Computed values

At the PBE+D3(BJ) level, BiSbSe3 (space group R3m) shows a ΔH_f of -0.33 eV atom⁻¹.